{"compound": "La4Se3SCl4", "space_group": "No. 6", "system": "+2.4% biaxial strain parallel to (001)", "method": "GGA-PBEsol", "computed smallest direct gap [eV]": 1.182}
{"compound": "AlCu", "space_group": "No. 191", "method": "SOGGA", "density of states within about 0.2 eV of the Fermi level [states/eV per atom]": 0.284}
{"compound": "Li2LaBiS4", "space_group": "P2/m", "method": "GGA-PBEsol", "volume [Å³/atom]": 21.5}
{"compound": "CuPtLa2P2", "space_group": "No. 187", "method": "GGA-PBEsol", "elastic constant C33 [GPa]": 145.8, "elastic constant C44 [GPa]": 51.41, "Drude plasma energy (mean over directions) [eV]": 2.486, "Drude plasma energy (in the basal plane) [eV]": 2.849, "Drude plasma energy (along c) [eV]": 1.518, "resistivity times mean free path, ρλ (mean over directions) [10⁻¹⁶ Ω m²]": 17.70}
{"compound": "PdScAs", "space_group": "No. 216", "method": "GGA-PBEsol", "mean electron effective mass [m_e]": 0.58}
{"compound": "Nb10CoIr", "space_group": "C2/m", "method": "MACE-MPA-0 (machine-learned potential)", "volume [Å³/atom]": 17.2}
{"compound": "Mg5SSe4", "space_group": "No. 71", "method": "GGA-PBEsol", "formation energy [eV/atom]": -1.30}
{"compound": "V3Mo2", "space_group": "R-3m", "method": "r²SCAN", "computed band gap [eV]": 0.00}
{"compound": "GeSi7", "space_group": "No. 8", "method": "HSE", "volume [Å³/atom]": 20.4}
{"compound": "WC-type zirconium monosulfide", "system": "+2% biaxial strain parallel to (10-10)", "method": "PET-OMAD-S (machine-learned potential)", "energy relative to the unstrained cell [meV/atom]": 11.91, "mean in-plane stress, positive in tension [GPa]": 5.455}
{"compound": "fluorite-type radium difluoride", "method": "r2SCAN0", "computed band gap [eV]": 9.03}
{"compound": "ZnPt3CaSr", "space_group": "No. 160", "system": "uniaxial [1-100] strain of -1.5%", "method": "GGA-PBEsol", "volume [Å³/atom]": 18.5}